| formula | symmetry | case | theory | remark | result | expt. |
|---|---|---|---|---|---|---|
| NaBiSeTe | P3m1 | - | PET-OMat-S (machine-learned potential) | - | B0 17 GPa | - |
| MgO | F-43m | - | rigid-ion Morse (force field) | - | vL (polycrystal) 7.645 km s⁻¹; transverse acoustic velocity vT in polycrystalline form 3.295 km s⁻¹; θD from elastic constants 482.4 K | MgO (Fm-3m): longitudinal speed of sound = 9.692 km/s, transverse speed of sound = 6.04 km/s (isotropic average), Debye temperature = 950 K (calorimetric, from low-temperature heat capacity) |
| CeCo3Ag2 | P6/mmm | - | PET-OMat-S (machine-learned potential) | - | E_f 0.14 eV/atom | - |
| PbGeSi4 | P3m1 | - | RPBE | doubtful | N(E) within ~0.2 eV of EF 0.099 states/eV per atom | - |
| Ge2SiC | P3m1 | P = 1 GPa | DFT-LDA | - | N(E) within ~0.2 eV of EF 0.403 states/eV per atom; avg. Fermi velocity vF 6.668 10⁵ m/s | - |
| Ru2Co3Ag5 | P-6m2 | - | SevenNet-0 (machine-learned potential) | - | B0 133 GPa | - |
| hafnium(IV) nitride | Fd-3m | - | GGA-PBE | - | conduction-band effective mass 0.27 mₑ | - |
| ScSbSeTe2 | P2_1/m | - | PET-OMAD-S+D3(BJ) (machine-learned potential) | - | B0 41 GPa | - |